HfSnO$_{3}$ (R3m)
functional: DFT (PBEsol)
incompressibility: 131 GPa

NbWS$_{2}$Se$_{2}$ (P-6m2), on the lattice of WVS2Se2
functional: r²SCAN+D3(BJ)+SOC
calculated electronic band gap: 0.0 eV